Calculated properties

Formula; Symmetry; Theory; Result
C30H28O4S4; P-1; HSE06; calculated E_g 3.9 eV
V3Pd7; C2/m; r2SCAN; max. atomic-sphere spin moment m_s 1.98 μB
K3Pb2NpS6; C2/m; r2SCAN+rVV10 shifted to the HSE06 gap; "principal index of refraction at λ = 589 nm with vibration direction 43° from c 2.50; index of refraction at 24° to the a-axis for a wavelength of 589 nm 2.70; refractive index n at 3° from [010] (λ = 589 nm) 2.98"
HfNi2P2; P-3m1; r2SCAN; K_0 174 GPa